DFT results

IrRhZnSi (110) [F-43m, cubic], 6.3 Å thin film by r2SCAN+D3(BJ)+SOC (remark: doubtful) => electronic density of states near the Fermi level (within about 0.2 eV) 0.443 states/eV per atom
MgNb2Ir2 [P4/mbm, tetragonal] by PBEsol => electronic density of states near the Fermi level (within about 0.2 eV) 0.657 states/eV per atom
MoMnGaC [P-3m1] by r2SCAN => electronic density of states near the Fermi level (within about 0.2 eV) 0.363 states/eV per atom, degree of spin polarisation around E_F -28.05 %, highest spin magnetic moment among all atomic sites 2.476 μ_B
MgTaGe [P4/nmm], (100) surface, 11.9 Å film by LDA => electronic density of states near the Fermi level (within about 0.2 eV) 0.558 states/eV per atom
BaPt4Si4 [I4/m, tetragonal] by PBEsol => electronic density of states near the Fermi level (within about 0.2 eV) 0.286 states/eV per atom
AgCu6 [Immm], (110) surface, 6.3 Å film by r2SCAN => electronic density of states near the Fermi level (within about 0.2 eV) 0.327 states/eV per atom
CaYSeS (11-20) [R3m, rhombohedral], 5.9 Å thin film by r2SCAN => electronic density of states near the Fermi level (within about 0.2 eV) 0.430 states/eV per atom
ScHfP2 [I41/amd], (110) surface, 7.4 Å film by LDA => electronic density of states near the Fermi level (within about 0.2 eV) 0.512 states/eV per atom
LaYCu2Si2 [P-3m1], (11-20) surface, 4.1 Å film by HSE12s+SOC (remark: doubtful: the cells may differ in a second way, such as a distortion that only some of them made, so their differences needn't come from the stated change) => electronic density of states near the Fermi level (within about 0.2 eV) 0.323 states/eV per atom
LaPd2Ga [P63/mmc], (11-20) surface, 11.0 Å film by r2SCAN => electronic density of states near the Fermi level (within about 0.2 eV) 0.500 states/eV per atom
TiNiAl2, (001) thin film, approximately 12 Å thick, indexed in the unit cell of the ordered structure by r2SCAN => electronic density of states near the Fermi level (within about 0.2 eV) 0.706 states/eV per atom
CoCu2Al, (11-20) thin film, film thickness ~8 Å by HSE06 => electronic density of states near the Fermi level (within about 0.2 eV) 0.224 states/eV per atom, degree of spin polarisation around E_F 2.33 %, highest spin magnetic moment among all atomic sites 1.985 μ_B
Lu2Ni2In, (100) thin film, ~7 Å thick, outermost Lu replaced by La by PBEsol => electronic density of states near the Fermi level (within about 0.2 eV) 0.627 states/eV per atom
Ni2CuAl4 [R3m], (11-20) surface, 6.9 Å film by LDA => electronic density of states near the Fermi level (within about 0.2 eV) 0.553 states/eV per atom
Pt2Al (100) [Pnma, orthorhombic], 10.8 Å thin film by HSE06 => electronic density of states near the Fermi level (within about 0.2 eV) 0.269 states/eV per atom
Ta4FeZn (101) [P4/mcc, tetragonal], 3.9 Å thin film by LDA => electronic density of states near the Fermi level (within about 0.2 eV) 1.153 states/eV per atom